When Si(111), with one H on each top Si atom, after adsorbing 3.5 HCl per nm² (1.15 nm² cell) is calculated with r2SCAN+rVV10 (remark: a rebuilt layer, which a real surface needn't reach; this method missed its lab check on level shifts), the highest occupied state of the slab relative to the vacuum level is -5.42 eV and the LUMO energy of the slab with respect to the vacuum level is -4.01 eV.

When the reaction N-H* + SiH3(NiPr2) → N-SiH3* + HNiPr2 (first ligand exchange) on α-cristobalite SiO₂(101) with a surface NH₂ density of 4.9 nm⁻² (A_cell = 1.63 nm²) is calculated with r2SCAN+rVV10 (remark: the surface is metastable, as it has a lower form), the E_HOMO − E_vac of the slab before the reaction step is -5.93 eV, the slab LUMO energy relative to vacuum before the reaction step is -0.50 eV and the outward dipole change Δμ per cell (TS − initial surface) is 0.09 e Å.

We ran r2SCAN+rVV10 on the etch step (*N)2(*NH)Si(OH) + HCl(g) → (*N)(*NH)SiCl(OH) + *NH (HCl breaking the Si-N back bond (to *N)) on (0001)-oriented β-Si₃N₄ covered by OH and NH species at respective areal densities of 6.0 and 6.0 per nm² (A_cell = 1.50 nm²) (remark: one edge is a state of the slab's back; the surface is metastable, as it has a lower form) and found that its E_HOMO − E_vac of the slab before reaction is -6.62 eV and its lowest unoccupied level of the slab relative to the vacuum level before reaction is -1.99 eV.

When the etch step (*C)3SiH + H(g) → (*C)2SiH2 + *C• (H• breaking the Si-C back bond, from the Si side) on 4H-SiC(0001), with one H on each top Si atom (0.98 nm² cell) is calculated with r2SCAN+rVV10 (remark: on the hexagonally stacked one of this polytype's two terraces), the E_HOMO − E_vac of the slab before reaction is -6.14 eV, the lowest unoccupied level of the slab relative to the vacuum level before reaction is -3.29 eV and the dipole change Δμ per cell along the outward surface normal (TS minus starting surface) is 0.01 e Å.